Simulation summary

## HoAgTe2(001) surface in P-421m, no. 113, 9.3 Å thick film
PBEsol results
mean distance to the nearest neighbour: 2.888 Å
distance between the film's outermost nuclei: 7.466 Å
shortest distance between two atoms: 2.855 Å